First-principles data

1. surface reaction SiBrCl2(ads) → SiBrCl(ads) + Cl(ads) on C49-TiSi2(021) with Si termination (lattice parameters a < c < b): harmonic transition-state theory on RPBE//rev-vdW-DF2 (remark: the saddle has no imaginary mode on a rigid slab; the barrier may be too low, as DFT didn't follow the whole path) log10 of the forward rate constant in s⁻¹ (200 °C) 5.5, log10 of the forward rate constant in s⁻¹ (300 °C) 6.7, log10 of the forward rate constant in s⁻¹ (400 °C) 7.6, log10 of the backward rate constant in s⁻¹ (300 °C, per site at unit coverages) 2.4
2. reaction cyclo[C(CH2CH3)CH2CHCHCHCH]* → PhEt* + H* on Ru(0001), PhEt: ethylbenzene: harmonic transition-state theory on optB88-vdW//rev-vdW-DF2 (remark: the same calculation in rev-vdW-DF2 missed its lab check on barriers) log10 of the forward rate constant in s⁻¹ (200 °C) 9.3, log10 of the forward rate constant in s⁻¹ (300 °C) 10.1, log10 of the forward rate constant in s⁻¹ (400 °C) 10.7, log10 of the backward rate constant in s⁻¹ (300 °C, per site at unit coverages) 3.3
3. reaction Ir(CH2CHCH2)3* + O* → Ir(CH2CHCH2)2(CH2CHCH)* + OH* on the Ir(111) surface: harmonic transition-state theory on RPBE//rev-vdW-DF2 log10 of the forward rate constant in s⁻¹ (200 °C, per site at unit coverages) 3.2, log10 of the forward rate constant in s⁻¹ (300 °C, per site at unit coverages) 5.0, log10 of the forward rate constant in s⁻¹ (400 °C, per site at unit coverages) 6.2, log10 of the backward rate constant in s⁻¹ (300 °C, per site at unit coverages) -4.8
4. reaction Mo(C6H6)2* + O* → Mo(cyclo[CCHCHCHCHCH])(C6H6)* + OH* on Mo(321): harmonic transition-state theory on r2SCAN+rVV10//rev-vdW-DF2 (remark: the same calculation in rev-vdW-DF2 missed its lab check on barriers) log10 of the forward rate constant in s⁻¹ (200 °C, per site at unit coverages) -5.5, log10 of the forward rate constant in s⁻¹ (300 °C, per site at unit coverages) -2.4, log10 of the forward rate constant in s⁻¹ (400 °C, per site at unit coverages) -0.3, log10 of the backward rate constant in s⁻¹ (300 °C, per site at unit coverages) -6.7